Calculated properties

formula	symmetry	system	theory	remark	CBM depth below vacuum (semi-local functional) [eV]	VBM depth below vacuum (semi-local functional) [eV]	observed
calcium tellurite(001) surface	Pmmn, orthorhombic	-	r2SCAN+rVV10	the crystal distorts in a learned potential	1.66	5.04	-
defect chalcopyrite CdAl2Te4(100) surface	-	-	r2SCAN+rVV10	about 0.4 eV less on a face of like energy	4.06	6.16	-
PbHgO2 (lead mercury oxide)	R-3m, rhombohedral	(0001) face	r2SCAN+rVV10	a learned potential puts a cut that couldn't be used 0.32 J/m² lower; the crystal distorts in a learned potential	2.88	4.19	-
barium magnesium disilicate(001) surface	P-421m, tetragonal	-	r2SCAN+rVV10	about 3.3 eV more on a face of like energy	-1.81	3.35	-
Sr2MgTeO6(110) surface	C2/m, monoclinic	-	r2SCAN+rVV10	about 2.3 eV more on a face of like energy	1.02	4.65	-
Ca3Al2P4 (calcium aluminum phosphide)	C2/c, monoclinic	(10-1) face	r2SCAN+rVV10	-	2.63	4.13	-
ScHCl2(0001) surface	P63/mmc, hexagonal	-	r2SCAN+rVV10	-	3.66	7.02	-
BaCdSbF(102) surface	P4/nmm, tetragonal	-	r2SCAN+rVV10	-	3.08	3.64	-
CuInTeS(101) surface	I212121, orthorhombic	-	r2SCAN+rVV10	from the mean of two faces 0.4 eV apart; about 0.3 eV less on a face of like energy	4.69	5.10	-
cubic barium stannate(100) surface	Pm-3m, cubic	-	DFT (r2SCAN)	from the mean of two faces 2.0 eV apart	3.44	5.00	BaSnO3 (Pm-3m): electron affinity = 3.91 eV, ionisation energy = 7.01 eV
SrBe3O4	P-62c	(0001) surface	r2SCAN+rVV10	from the mean of two faces 1.7 eV apart	0.83	5.38	-
thorium nitride chloride(0001) surface	R-3m, rhombohedral	-	r2SCAN+rVV10	-	3.75	6.09	-
thallium hexachlorostannate(111) surface	Fm-3m, cubic	-	r2SCAN+rVV10	-	4.67	7.75	-
BiVO4	Pbcn	(010) surface	DFT (r2SCAN)	-	4.79	7.77	-
inverse spinel nickel ferrite(110) surface	Imma, orthorhombic	-	r2SCAN+rVV10	-	4.72	5.38	-
scheelite-type SrMoO4	I41/a	(001) surface	r2SCAN+rVV10	-	3.43	7.50	-
calcite-type indium borate(10-14) surface	-	-	r2SCAN+rVV10	-	4.04	7.66	-
ZnSnF4 (zinc tin fluoride)	C2, monoclinic	(100) face	r2SCAN+rVV10	-	2.61	6.36	-
CuIn3Sb2Te2(001) surface	P-4m2, tetragonal	-	r2SCAN+rVV10	-	4.72	4.84	-
orthorhombic zinc silicon nitride(100) surface	-	-	r2SCAN+rVV10	-	2.59	6.47	-
chalcopyrite cadmium silicon arsenide(110) surface	-	-	r2SCAN+rVV10	-	4.00	5.16	CdSiAs2 (chalcopyrite, I-42d): electron affinity = 3.85 eV
Cd2ZnS3 (cadmium zinc sulfide)	Imm2, orthorhombic	(100) face	r2SCAN+rVV10	-	4.51	6.26	-
BaSrPb2O6 (barium strontium lead oxide)	Pmc21, orthorhombic	(100) face	r2SCAN+rVV10	from the mean of two faces 2.2 eV apart; about 1.6 eV more on a face of like energy; a learned potential puts a cut that couldn't be used 0.10 J/m² lower	4.28	5.09	-
Cd2TeBr3	P21/c	(10-2) surface	r2SCAN+rVV10	-	4.43	6.90	-